formula	space group	system	theory	remark	result
Nb2CuSn	P4/mmm, no. 123	-	optPBE-vdW	-	density of states within about 0.4 eV of the Fermi energy 0.506 states/eV per atom
Ti3Co3RuAl	C2221, no. 20	-	PBEsol	-	density of states within about 0.4 eV of the Fermi energy 0.785 states/eV per atom; DOS spin polarization near EF 21.20 %; Hill shear modulus 78.49 GPa; aggregate Young's modulus Y (VRH) 206.4 GPa; maximum phonon frequency at Γ (simulation cell) 390.3 cm⁻¹; maximum spin magnetic moment on a single atom 0.707 μB
NbGe2	P3212	Bi substituting for Ge, 1 in 18	LDA	-	density of states within about 0.4 eV of the Fermi energy 0.371 states/eV per atom
BaCu2O3	Cmmm, no. 65	-	r2SCAN	-	density of states within about 0.4 eV of the Fermi energy 0.301 states/eV per atom
TiCrIr6	P4/mmm, no. 123	neutral vacant Cr site, 32 atoms per supercell	PBEsol	-	density of states within about 0.4 eV of the Fermi energy 0.782 states/eV per atom; cell spin magnetic moment 0.000 μB; maximum spin magnetic moment on a single atom 0.000 μB
palladium(II) sulfide	P63/mmc, no. 194	-	LDA	-	density of states within about 0.4 eV of the Fermi energy 0.572 states/eV per atom
Ti5Ga11	P4mm	Nb substituting for Ti (site 5 of 5), 10% Nb	HISS	-	density of states within about 0.4 eV of the Fermi energy 0.229 states/eV per atom
Pt2Ag	I4/mmm, no. 139	Au on the Pt site, substitution level 1/18	HSE06	-	density of states within about 0.4 eV of the Fermi energy 0.688 states/eV per atom
TiHf8	P6/mmm	-	PBEsol	-	density of states within about 0.4 eV of the Fermi energy 1.001 states/eV per atom
SrCuGe	P213, no. 198	Pd on the Cu site, substitution level 1/8	r2SCAN	doubtful: the average over energy may be far from the value at the Fermi level itself, and can even change the other way	density of states within about 0.4 eV of the Fermi energy 0.460 states/eV per atom
Fe3Al2Ge	P63/mmc	Ni substituting for Fe, 1 in 18	PBEsol	-	density of states within about 0.4 eV of the Fermi energy 0.604 states/eV per atom; DOS spin polarization near EF -41.07 %; cell spin magnetic moment 24.44 μB; maximum spin magnetic moment on a single atom 1.640 μB
Ti3Nb2W2N7	P3m1	Ta substituting for Nb (site 1 of 2), 25% Ta	HSE06	-	density of states within about 0.4 eV of the Fermi energy 0.262 states/eV per atom
RuZnSn4	I4/mcm, no. 140	neutral Ru antisite on the Zn site, 24 atoms per supercell	HSE06	-	density of states within about 0.4 eV of the Fermi energy 0.210 states/eV per atom
Ti3NbAl2C2	P3m1, no. 156	-	LDA	-	density of states within about 0.4 eV of the Fermi energy 0.399 states/eV per atom
ZrMn4In	F-43m, no. 216	W on the Zr site, substitution level 1/4	HSE12	-	density of states within about 0.4 eV of the Fermi energy 0.330 states/eV per atom; DOS spin polarization near EF 12.24 %; cell spin magnetic moment 54.67 μB; maximum spin magnetic moment on a single atom 3.911 μB
RhPdIn2	P4/mmm	neutral Pd-on-In antisite, 32-atom cell	HSEsol	-	density of states within about 0.4 eV of the Fermi energy 0.326 states/eV per atom
ScRhPtSn	I-4m2	-	HSE06	-	density of states within about 0.4 eV of the Fermi energy 0.237 states/eV per atom
Nb4W2RuCu	R-3m, no. 166	Mo on the W site, substitution level 1/8	r2SCAN+SOC	-	density of states within about 0.4 eV of the Fermi energy 0.551 states/eV per atom
Ti6CoGa2	P-62m, no. 189	neutral H interstitial, 27 atoms per supercell	vdW-DF3-opt1	-	density of states within about 0.4 eV of the Fermi energy 1.144 states/eV per atom
Mn2CoAl2B2	Cmmm, no. 65	Ni on the Co site, substitution level 1/5	PBEsol	-	density of states within about 0.4 eV of the Fermi energy 0.571 states/eV per atom; DOS spin polarization near EF 9.69 %; cell spin magnetic moment 4.463 μB; maximum spin magnetic moment on a single atom 0.380 μB
Si7C3	I-4m2, no. 119	neutral vacant C site (site 2 of 2), 50 atoms per supercell	PBEsol	-	density of states within about 0.4 eV of the Fermi energy 0.255 states/eV per atom
TiPt8	I4/mmm, no. 139	Li on the Pt site (next to 11 Pt and 1 Ti), 12.5% Li doping	rev-vdW-DF2	-	density of states within about 0.4 eV of the Fermi energy 0.719 states/eV per atom
HfFePd6	P63/mmc, no. 194	neutral vacant Hf site, 32 atoms per supercell	r2SCAN	-	density of states within about 0.4 eV of the Fermi energy 0.664 states/eV per atom; DOS spin polarization near EF -17.88 %; cell spin magnetic moment 17.06 μB; maximum spin magnetic moment on a single atom 3.648 μB
Mg3RuZn8	P3m1, no. 156	neutral vacant Mg site (next to 4 Mg and 12 Zn), 36 atoms per supercell	HSE12s	-	density of states within about 0.4 eV of the Fermi energy 0.210 states/eV per atom